DFT results

Cs6AuH3F2 in C2/m
functional: r2SCAN+rVV10
average electron effective mass: 0.53 m0

Al(HPO4)(H2PO4)·4H2O in P21, monoclinic
functional: r2SCAN+rVV10
average electron effective mass: 0.50 m0

RaLiH3 in Pm-3m, cubic
functional: DFT (r2SCAN)
average electron effective mass: 0.34 m0

Zn4O9As2 in P21/c, monoclinic
functional: DFT (r2SCAN)
average electron effective mass: 0.32 m0

NpSr2Tl3S6 in C2/m, monoclinic
functional: r2SCAN+rVV10
average electron effective mass: 12.00 m0

C4H6N7NaO2 in P21/c, monoclinic
functional: r2SCAN+rVV10
average electron effective mass: 8.40 m0

NbPa2AgO8 in I-4, tetragonal
functional: DFT (r2SCAN)
average electron effective mass: 6.20 m0

Ca6Si2NF in Fm-3m, cubic
functional: DFT (r2SCAN)
average electron effective mass: 0.14 m0

GaN
functional: DFT (r2SCAN)
average electron effective mass: 0.19 m0
experimental value: electron mass = 0.21 m_e

C10H10O2S2 in P21, monoclinic
functional: r2SCAN+rVV10
average electron effective mass: 6.10 m0

CdNa6F8 in Fm-3m, cubic
functional: DFT (r2SCAN)
average electron effective mass: 0.63 m0

GeAsS in Pnna, orthorhombic
functional: r2SCAN+rVV10
average electron effective mass: 0.52 m0

HoTeI in Pmmn
functional: r2SCAN+rVV10
average electron effective mass: 0.68 m0

NaLiTeSe3 in P21/m
functional: r2SCAN+rVV10
average electron effective mass: 0.24 m0

K2MgSe2O6 in R-3m, rhombohedral
functional: DFT (r2SCAN)
average electron effective mass: 2.60 m0

Zn2AlSb(OH)12 in P-3
functional: r2SCAN+rVV10
average electron effective mass: 0.49 m0

Co2ZnCl6 in C2/c, monoclinic
functional: r2SCAN+U+rVV10
average electron effective mass: 43.00 m0

Na3BiCr2S6 in C2/m
functional: DFT (r2SCAN)
average electron effective mass: 1.50 m0

CsKGeSe2S in C2/m
functional: r2SCAN+rVV10
average electron effective mass: 1.20 m0

C30H24Cl6N4O8Zn2 in P-1, triclinic
functional: r2SCAN+rVV10
average electron effective mass: 23.00 m0

PdCs2I2Br4 in I4/mmm, tetragonal
functional: r2SCAN+rVV10
average electron effective mass: 0.19 m0

HfInCuS3 in P21/m, monoclinic
functional: DFT (r2SCAN)
average electron effective mass: 0.81 m0

C6H6AgN3O4 in P21/c, monoclinic
functional: r2SCAN+rVV10
average electron effective mass: 2.80 m0

Ir2K3H9 in P63/mmc, hexagonal
functional: DFT (r2SCAN)
average electron effective mass: 1.10 m0

CaCrO4·H2O in Pbca, orthorhombic
functional: DFT (r2SCAN)
average electron effective mass: 13.00 m0

CrFeCoO4 in P41, tetragonal
functional: r2SCAN+U
average electron effective mass: 14.00 m0

C13H13OP in Pc, monoclinic
functional: r2SCAN+rVV10
average electron effective mass: 3.90 m0

K6Si2OS6 in P21/c
functional: r2SCAN+rVV10
average electron effective mass: 0.41 m0

MgZnSe2 in Pnma
functional: r2SCAN+rVV10
average electron effective mass: 0.22 m0

Co2VTaGe2 in Pm, monoclinic
functional: DFT (r2SCAN)
average electron effective mass: 0.56 m0

TaMnSr2O6 in C2/m, monoclinic
functional: r2SCAN+U
average electron effective mass: 0.63 m0

CsBiFeCl6 in C2
functional: r2SCAN+U+rVV10
average electron effective mass: 25.00 m0